DFT results

RbSbO$_{2}$ (#15); DFT-r2SCAN; average volume per atom: 21.1 A^3/atom